- Pt4Cu3Al (Im-3m): r2SCAN mean atomic volume 14 Å3/atom
- NaCuF6 (sodium copper fluoride) (R-3): r2SCAN mean atomic volume 12 Å3/atom